CdHg2ZnTe4 (P-4m2) (-1% biaxial strain in the (110) plane) was studied in PBEsol+D3, where its mean atomic volume equals 31.3 Å³ per atom. Within SCAN+rVV10, SrAg4Sb2 (R-3m) (+2% uniaxial strain along [11-20]) is found to have a DOS near EF (about ±0.2 eV) of 0.130 states/eV per atom. Within LDA, Ba2IrPdO6 (Fm-3m) (on the lattice of Ba2IrNiO6) is found to have a calculated bandgap of 0.00 eV. Within PET-MAD-S 1.6 (machine-learned potential), Si4GeC3 (P-43m) (+0.8% biaxial strain in the (001) plane) is found to have a softest optical mode frequency at q = 0 (negative if unstable) of 228.5 cm^-1. Within PET-OMat-S (machine-learned potential), Y2Rh2PbSi (Imma) is found to have a mean atomic volume of 21.3 Å³ per atom. Within HISS, NbNi2Si2 (I4/mmm) is found to have a mean atomic volume of 12.5 Å³ per atom. Within HSE06, MgCd2Zn2O5 (R3m) (+2% biaxial strain in the (10-10) plane, other dimensions held) (remark: without LO-TO splitting) is found to have a highest optical phonon frequency at Γ of 600 cm^-1. Within HSE03, LiCd2GaS4 (I-42m) (+3% biaxial strain in the (001) plane, other dimensions held) is found to have a calculated bandgap of 2.67 eV. Within LDA, Ga4P3As (R-3m) (on the lattice of In4P3As) is found to have a DOS near EF (about ±0.2 eV) of 0.504 states/eV per atom. SrAgAsO4 (Cmcm) was studied in HSE06, where its calculated bandgap equals 3.18 eV. Al4PAs3 (Pm) was studied in optPBE-vdW, where its effective mass of electrons equals 0.30 m_0. Within GGA-PBEsol, B5As2Sb3 (Imm2) (remark: doubtful) is found to have a total (electronic + ionic) dielectric constant of 11.4. Within r²SCAN, Ca2AlBiO6 (R3) is found to have an E_f of -2.49 eV per atom. Within BEEF-vdW, TiSiC2 (P-4m2) is found to have an orientationally averaged effective hole mass (harmonic average) of 1.263 m_0, a Hill shear modulus of 65.44 GPa, a Hill-averaged Young's modulus of 174.7 GPa, a c11 of 342.8 GPa and a c12 of 58.76 GPa. Mg4ZnS5 (I4/m) was studied in r2SCAN+D3(BJ), where its softest optical mode frequency at q = 0 (negative if unstable) equals 55.27 cm^-1, its mean clamped-ion dielectric constant equals 5.508, its n_avg (long-wavelength limit, mean over directions) equals 2.347 and its birefringence Δn (ne − no) equals 0.020. Within PET-OMat-S (machine-learned potential), CdSnZn2Te4 (I-4) (-0.75% uniaxial strain along [001]) (remark: without LO-TO splitting) is found to have a highest optical phonon frequency at Γ of 160 cm^-1.